Calculations on CdHgS2 (I-42d) with HSE06 yield a lowest Γ-point phonon frequency excluding acoustic modes (imaginary reported as negative) of 35.26 cm^-1.

With r2SCAN, we obtain for PbSnSeS (Pmm2) (+3% biaxial strain in the (100) plane) a lowest Γ-point phonon frequency excluding acoustic modes (imaginary reported as negative) of -128.2 cm^-1.